Calculated properties

1. clean m-HfO2(-111), C atom (in C2H6N; bonded to 3 H and N; one of 2 alike) of the adsorbed product of the step Ta(NMe2)5 → Ta(NMe2)4* + NMe2*, surface coverage 0.76 nm⁻²: r2SCAN ΔSCF on r2SCAN+rVV10 geometries (remark: not checked against measurements; the product may have lower forms) ΔEB(C 1s) relative to C bonded to 3 H and N in the free Ta(NMe2)5 molecule -0.59 eV, initial-state part of the C 1s shift (relative to C bonded to 3 H and N in gaseous Ta(NMe2)5) 0.36 eV, final-state (screening) part of the C 1s shift (relative to C bonded to 3 H and N in gaseous Ta(NMe2)5) -0.95 eV
2. hydroxylated α-cristobalite SiO2(101) (single silanols, 4.9 OH/nm²), C atom (in C6H18HfMgN3O; bonded to 3 H and N; one of 6 alike) of the adsorbed product of the step Mg-O-H* + Hf(NMe2)4 → Mg-O-Hf(NMe2)3* + HNMe2 (earlier: MgCp2 binds at O-H and loses Cp as CpH, then H2O replaces the grafted group's Cp with OH, releasing CpH), surface coverage 0.61 nm⁻²: r2SCAN ΔSCF on r2SCAN+rVV10 geometries (remark: not checked against measurements; the product may have lower forms) carbon 1s core-electron binding-energy shift relative to C bonded to 3 H and N in gaseous Hf(NMe2)4, averaged over 8 such atoms 0.52 eV, ΔEIS(C 1s) relative to C bonded to 3 H and N in gaseous Hf(NMe2)4, averaged over 8 such atoms 0.88 eV, final-state relaxation contribution to the C 1s BE shift with respect to C bonded to 3 H and N in the gas-phase tetrakis(dimethylamido)hafnium molecule, averaged over 8 such atoms -0.36 eV
3. hydroxylated (0001) surface of α-Al2O3 with a bridging OH density of 15.3 nm⁻², C atom (in a molecule with no bond to the surface; bonded to 2 H and 2 C; one of 2 alike) of intact adsorbed (benzene)(1,3-cyclohexadiene)ruthenium, surface coverage 0.73 nm⁻²: r2SCAN ΔSCF on r2SCAN+rVV10 geometries (remark: not checked against measurements) core-level C 1s binding-energy shift (relative to C bonded to 2 H and 2 C in gaseous Ru(C6H6)(chd)) -0.71 eV, initial-state part of the C 1s shift (relative to C bonded to 2 H and 2 C in gaseous Ru(C6H6)(chd)) -0.15 eV, final-state (screening) part of the C 1s shift (relative to C bonded to 2 H and 2 C in gaseous Ru(C6H6)(chd)) -0.56 eV